DFT results

cubic AgTe2 (Pa-3)
functional: r2SCAN+rVV10
bare Drude plasma energy: 3.49 eV
first (lowest) plasmon energy: 15.77 eV
solar absorptance at zero transmittance: 56 %
visible light transmittance of a 10 nm film: 34 %
average interband ε₂ between 800 and 2500 nm: 14

trigonal CdRhIO6 (P-31c)
functional: HSE
calculated bandgap: 2.4 eV

Ca3Zn2In9 (Immm)
functional: r²SCAN
average Bader charge of Ca: 1.36 e
average Bader charge of Zn: -0.26 e
average Bader charge of In: -0.40 e

monoclinic Cu12Mo3O16(SO4)5 (Pm)
functional: r²SCAN
average electron effective mass: 2.00 m₀

tetragonal NdCoAsO (P4/nmm)
functional: r²SCAN
450 nm reflectance: 32 %
550 nm reflectance: 35 %
633 nm reflectance: 39 %
650 nm reflectance: 40 %

trigonal RbTl3Mn2Cl9 (P-3m1)
functional: r2SCAN+U+rVV10
average Bader charge of Rb: 0.88 e
average Bader charge of Tl: 0.79 e
average Bader charge of Mn: 1.52 e
average Bader charge of Cl: -0.70 e

tetragonal ScFe2Si2 (I4/mmm)
functional: r²SCAN
magnetization: 0.79 T
spin polarization at the Fermi level: 7 %

rhombohedral LaHf4Se8 (R-3m)
functional: r2SCAN+rVV10
450 nm reflectance: 38 %
550 nm reflectance: 35 %
633 nm reflectance: 25 %
650 nm reflectance: 23 %